LDA run on Bi2Sb4Te9 [P1], neutral Bi vacancy (site 2 of 2), 30-atom cell, from the pure elements (remark: doubtful: it includes the strain energy of another functional's geometry) finished: formation enthalpy = 2.10 eV
PBE+D2 run on Cd2Zn3S4Se [Cm], neutral S vacancy (next to 1 Cd and 3 Zn), 30-atom cell, from the pure elements (remark: doubtful: it includes the strain energy of another functional's geometry) finished: formation enthalpy = 3.22 eV
SevenNet-0 (machine-learned potential) run on tetragonal ordered Sn0.5Ge0.5O [P4/nmm, #129], neutral native O interstitial, 32-atom supercell, referenced to the pure elements (remark: doubtful: it includes the strain energy of another functional's geometry) finished: formation enthalpy = -2.04 eV
PBE run on orthorhombic ordered Mg0.5Cd0.5S0.5Se0.5 [Pmm2, #25], neutral Mg antisite on the Cd site, 32-atom supercell, referenced to the pure elements (remark: doubtful: it includes the strain energy of another functional's geometry) finished: formation enthalpy = -1.51 eV
r2SCAN+D3(BJ) run on trigonal Ta2CN [P3m1, #156], neutral missing N atom, 36-atom supercell, referenced to the pure elements finished: formation enthalpy = 1.98 eV
r2SCAN run on delta′-NbN [P63/mmc, #194], neutral missing N atom, 36-atom cell, N-rich growth conditions (remark: doubtful: it includes the strain energy of another functional's geometry) finished: formation enthalpy = 2.81 eV
PET-OMat-S (machine-learned potential) run on wurtzite ZnSe [P63mc], neutral Zn vacancy, under +2% of biaxial strain in the (0001) plane, 36-atom cell, Se-rich finished: formation enthalpy = 1.61 eV
r2SCAN run on calcite-type ZnCO3, neutral missing Zn atom, 40-atom supercell, referenced to the pure elements finished: formation enthalpy = 6.25 eV
MACE-MPA-0 (machine-learned potential) run on trigonal ordered W0.5Mo0.5STe [P3m1, #156], neutral W antisite on the Mo site, 24-atom supercell, referenced to the pure elements (remark: doubtful: it includes the strain energy of another functional's geometry) finished: formation enthalpy = 0.40 eV
PET-MAD-S 1.6 (machine-learned potential) run on GaAlNP [Pmm2], neutral P vacancy, under -0.5% of biaxial strain in the (001) plane ({001} on the underlying tetragonal axes), 32-atom cell, from the pure elements finished: formation enthalpy = 1.76 eV
PBEsol run on monoclinic Al5In [C2/m, #12], neutral missing Al atom (site 1 of 3), 36-atom cell, In-rich growth conditions (remark: doubtful: it includes the strain energy of another functional's geometry) finished: formation enthalpy = 0.47 eV
r2SCAN+rVV10 run on ordered BiSbSe0.5Te2.5, neutral Te antisite on the Bi site in a sheet, 20-atom supercell, referenced to the pure elements (remark: doubtful: it includes the strain energy of another functional's geometry) finished: formation enthalpy = 1.34 eV
PBEsol run on rhombohedral TaZrC2 [R-3m, #166], neutral missing Ta atom, 28-atom supercell, referenced to the pure elements finished: formation enthalpy = 6.92 eV
PBEsol run on GeSb2SeTe3, neutral missing Ge atom in a sheet, 28-atom supercell, referenced to the pure elements (remark: doubtful: it includes the strain energy of another functional's geometry) finished: formation enthalpy = 1.48 eV
LDA run on rutile-type ZrO2, neutral missing Zr atom, 24-atom cell, Zr-rich growth conditions (remark: doubtful: it includes the strain energy of another functional's geometry) finished: formation enthalpy = 17.58 eV
PBE run on cubic ordered Hf0.75Ti0.25O2 [P-43m, #215], neutral missing Hf atom, 24-atom supercell, referenced to the pure elements (remark: doubtful: it includes the strain energy of another functional's geometry) finished: formation enthalpy = 16.85 eV
PBE run on PbGe3 [P-4m2], neutral Ge vacancy (next to 2 Ge and 2 Pb), 32-atom cell, Ge-rich finished: formation enthalpy = 0.80 eV
AM05+SOC run on trigonal SnGe2SeTe2 [P3m1, #156], neutral missing Te atom (6-fold site), 24-atom supercell, referenced to the pure elements (remark: doubtful: it includes the strain energy of another functional's geometry) finished: formation enthalpy = 1.77 eV
PBEsol run on orthorhombic PbAu2P2 [Cmcm, #63], neutral Au antisite on the Pb site, 30-atom supercell, referenced to the pure elements finished: formation enthalpy = 0.59 eV
PBE run on hexagonal Y2MgTe4 [P-6m2, #187], neutral missing Y atom, 28-atom supercell, referenced to the pure elements finished: formation enthalpy = 4.60 eV
SevenNet-0 (machine-learned potential) run on TlInS2-II [R-3m], neutral Cu interstitial, 28-atom cell, from the pure elements finished: formation enthalpy = 0.35 eV
r2SCAN run on ZrHfS2Se2 [P-3m1], neutral H interstitial, 24-atom cell, from the pure elements (remark: doubtful: it includes the strain energy of another functional's geometry) finished: formation enthalpy = 0.91 eV
r2SCAN run on tetragonal MoWTa [I4mm, #107], neutral Mo antisite on the W site, 27-atom supercell, referenced to the pure elements finished: formation enthalpy = -0.08 eV
PBEsol run on monoclinic Bi3SbSe2Te4 [Cm, #8], neutral missing Se atom (site 2 of 2), 30-atom supercell, referenced to the pure elements (remark: doubtful: it includes the strain energy of another functional's geometry) finished: formation enthalpy = 1.69 eV